Simulation summary

Cs2SnI6 in Fm-3m; DFT (LDA) (remark: doubtful); G_VRH: 5.44 GPa; polycrystalline Young's modulus (Hill): 14.96 GPa; elastic modulus C11: 21.47 GPa; elastic modulus C12: 18.90 GPa; elastic modulus C44: 12.64 GPa; Poisson's ratio (Hill): 0.374